[PBEsol] RbNb₂O₄ [Cmc2₁]: largest principal plasma frequency = 2.79 eV, root-mean-square Fermi speed ⟨v_F²⟩^(1/2) = 2.23 10⁵ m/s, ρλ = 27.2 10⁻¹⁶ Ω m², resistivity–mean free path product along the most favorable axis = 17.2 10⁻¹⁶ Ω m², current spin polarisation (positive for majority spin) = 0.0 %